Task: estimate the r2SCAN+rVV10 result for triclinic C₁₂H₁₀F₁₃IN₂S (#2).
Answer: C 2p electron count per atom (filled states) 2.2, DOS-weighted average of E − E_VBM over occupied C 2p states -6.92 eV, H 1s electron count per atom (filled states) 0.6, DOS-weighted average of E − E_VBM over occupied H 1s states -6.46 eV, N 2p electron count per atom (filled states) 3.2 and DOS-weighted average of E − E_VBM over occupied N 2p states -6.75 eV

Task: estimate the r²SCAN result for monoclinic CdTaO₃F (#11).
Answer: F 2p electron count per atom (filled states) 5.7 and DOS-weighted average of E − E_VBM over occupied F 2p states -3.20 eV